Computed values

- K<sub>2</sub>LaBiTe<sub>4</sub> in No. 10: DFT-r2SCAN volume 38.3 A^3/atom
- CdHg4SSeTe3 in Cm: DFT-PBEsol bulk modulus K 46 GPa
- NaLaAuBi in No. 216: SCAN volume 27.2 A^3/atom
- SrCuAg in P-6m2: DFT-PBEsol D(E) averaged from about 0.2 eV below to about 0.2 eV above E<sub>F</sub> 0.400 states/eV per atom, G<sub>H</sub> 20.49 GPa, E<sub>Hill</sub> 53.89 GPa, elastic stiffness coefficient c<sub>11</sub> 90.20 GPa, elastic stiffness coefficient c<sub>12</sub> 52.16 GPa, elastic stiffness coefficient c<sub>13</sub> 33.40 GPa
- Mn3N in P-6m2: DFT (LDA) lowest optical phonon frequency at Γ (imaginary shown as negative) 199.7 1/cm
- WVN in No. 156: SOGGA D(E) averaged from about 0.2 eV below to about 0.2 eV above E<sub>F</sub> 0.716 states/eV per atom, ⟨v<sub>F</sub>⟩ 5.016 10⁵ m/s, ħω_p (directional average) 6.918 eV, intraband plasma frequency ω<sub>p</sub> (E ∥ ab) 6.695 eV, intraband plasma frequency ω<sub>p</sub> (E ∥ c) 7.344 eV, direction-averaged ρλ 5.671 10⁻¹⁶ Ω m²
- ZnSiP<sub>2</sub> in No. 8: DFT-HSE06 calculated electronic band gap 1.02 eV; vs measured: ZnSiP2 (chalcopyrite, I-42d): band gap = 2.1 eV
- Sr<sub>4</sub>BaS<sub>5</sub> in No. 139: MACE-MPA-0 (machine-learned potential) volume 29.2 A^3/atom